First-principles data

When a Mn–Li defect pair (MnGa–LiGa) in GaN (charge 0, spin 1, about Cs symmetry, nucleus: Ga with 4 N at 1.87 to 2.04 Å, 3.21 Å from the atom with the most spin, mean of 2 alike) is calculated with DD-PBE0 on HSE06 geometries (remark: the isotropic part lacks core polarization), the ⁶⁹Ga isotropic hyperfine coupling is 22.1 MHz and the dipolar hyperfine coupling T(⁶⁹Ga) (A∥ = A_iso + 2T) is 1.83 MHz. We ran DFT-HSE06 on F on O's site next to Ti on Ga's site in beta-Ga2O3 [C2/m] (charge +1, spin 1/2, on the O site with 3 Ga at a mean 1.91 Å and the Ga site with 6 O at a mean 2.00 Å, about C1 symmetry, nucleus: Ga with 4 O at 1.83 to 1.86 Å, 3.34 Å from the atom with the most spin) (remark: rough, as it's sensitive to the k-mesh; the isotropic part lacks core polarization) and found that its ⁶⁹Ga isotropic hyperfine coupling is 37.3 MHz and its dipolar hyperfine coupling T(⁶⁹Ga) (A∥ = A_iso + 2T) is 1.40 MHz.